Calculated properties

L21 AlNbRu2, single-crystalline, specularity parameter p = 0, average over crystal orientations
functional: r²SCAN + SOC + a Boltzmann size-effect model
remark: not checked against measurements; its bulk resistivity comes from a calculation that missed its lab check; it has a gap in HSE06, so may be no metal
thin-film resistivity at 295 K (5 nm thick): 239 μΩ cm
thin-film resistivity at 295 K (10 nm thick): 154 μΩ cm
thin-film resistivity at 295 K (20 nm thick): 105 μΩ cm
thin-film resistivity at 295 K (50 nm thick): 72.2 μΩ cm

lithium copper germanide (LiCu2Ge) (No. 225), single-crystalline, specularity parameter p = 0, average over crystal orientations
functional: RPBE + a Boltzmann size-effect model
remark: not checked against measurements; its bulk resistivity comes from a calculation that missed its lab check
thin-film resistivity at 295 K (5 nm thick): 17.7 μΩ cm
thin-film resistivity at 295 K (10 nm thick): 13.2 μΩ cm
thin-film resistivity at 295 K (20 nm thick): 10.7 μΩ cm
thin-film resistivity at 295 K (50 nm thick): 9.28 μΩ cm

D019 Ir3Mo, (11-20) single crystal, in-plane transport perpendicular to [0001], fully diffuse surface scattering (p = 0)
functional: r²SCAN + a Boltzmann size-effect model
remark: not checked against measurements; its bulk resistivity comes from a calculation that missed its lab check
thin-film resistivity at 295 K (5 nm thick): 24.6 μΩ cm
thin-film resistivity at 295 K (10 nm thick): 19.9 μΩ cm
thin-film resistivity at 295 K (20 nm thick): 17.3 μΩ cm

cubic RhSi (No. 198), single-crystalline, specularity parameter p = 0, average over crystal orientations
functional: r²SCAN + a Boltzmann size-effect model
remark: not checked against measurements; its bulk resistivity comes from a calculation that missed its lab check; leaves out conduction by topological surface states
thin-film resistivity at 295 K (5 nm thick): 143 μΩ cm
thin-film resistivity at 295 K (10 nm thick): 106 μΩ cm
thin-film resistivity at 295 K (20 nm thick): 85.7 μΩ cm
thin-film resistivity at 295 K (50 nm thick): 72.5 μΩ cm

yttrium ruthenium silicide (YRu2Si2) (No. 139), (111) single crystal, transport along [1-10], fully diffuse surface scattering (p = 0)
functional: r²SCAN + a Boltzmann size-effect model
remark: not checked against measurements; its bulk resistivity comes from a calculation that missed its lab check
thin-film resistivity at 295 K (5 nm thick): 27.3 μΩ cm
thin-film resistivity at 295 K (10 nm thick): 23.1 μΩ cm
thin-film resistivity at 295 K (20 nm thick): 20.8 μΩ cm

CsCl-type GaRu, (110) single crystal, transport along [001], fully diffuse surface scattering (p = 0)
functional: r²SCAN + a Boltzmann size-effect model
remark: not checked against measurements; its bulk resistivity comes from a calculation that missed its lab check
thin-film resistivity at 295 K (5 nm thick): 15.1 μΩ cm
thin-film resistivity at 295 K (10 nm thick): 12.6 μΩ cm
thin-film resistivity at 295 K (20 nm thick): 11.4 μΩ cm

L12 Rh3Zr, single-crystalline, specularity parameter p = 0, average over crystal orientations
functional: RPBE + a Boltzmann size-effect model
remark: not checked against measurements; its bulk resistivity comes from a calculation that missed its lab check
thin-film resistivity at 295 K (5 nm thick): 21.4 μΩ cm
thin-film resistivity at 295 K (10 nm thick): 17.5 μΩ cm
thin-film resistivity at 295 K (20 nm thick): 15.5 μΩ cm
thin-film resistivity at 295 K (50 nm thick): 14.3 μΩ cm

WAlB (Cmcm), (110) top surface, current along [001], single crystal with fully diffuse surfaces
functional: r²SCAN + a Boltzmann size-effect model
remark: not checked against measurements; its bulk resistivity comes from a calculation that missed its lab check
thin-film resistivity at 295 K (5 nm thick): 49.0 μΩ cm
thin-film resistivity at 295 K (10 nm thick): 36.6 μΩ cm
thin-film resistivity at 295 K (20 nm thick): 29.2 μΩ cm